Simulation summary

Formula  Space group  Case  Functional  Remark  Result
1T-cobalt diselenide  -  -  r2SCAN  -  density of states within about 0.2 eV of the Fermi level 0.564 states/eV per atom; mean Fermi velocity 4.510 10⁵ m/s
In2GeSTe2  #107  -  rev-vdW-DF2  -  density of states within about 0.2 eV of the Fermi level 0.475 states/eV per atom
(0 0 1) MnAu2Sn6 surface  #71  slab thickness = 7.1 Å  optB86b-vdW  -  density of states within about 0.2 eV of the Fermi level 0.716 states/eV per atom; spin polarisation near the Fermi level -28.13 %; largest spin moment on one atom 2.435 μB
LaZnGa3  -  (100)-oriented film, thickness ≈ 9 Å  r2SCAN  doubtful  density of states within about 0.2 eV of the Fermi level 0.394 states/eV per atom
PuNiC2  Amm2  (010) surface, 4.5 Å film  rVV10  -  density of states within about 0.2 eV of the Fermi level 1.685 states/eV per atom; spin polarisation near the Fermi level 74.24 %; largest spin moment on one atom 4.709 μB
(11-20) SrMgCu2Ga2 surface  #164  slab thickness = 8.5 Å  PBEsol  -  density of states within about 0.2 eV of the Fermi level 0.406 states/eV per atom
(1 0 1) Y6In3O2 surface  #139  slab thickness = 13.7 Å  HSE06  -  density of states within about 0.2 eV of the Fermi level 0.436 states/eV per atom
PtSeTe  #156  -  r²SCAN+SOC  -  density of states within about 0.2 eV of the Fermi level 0.311 states/eV per atom; mean Fermi velocity 5.085 10⁵ m/s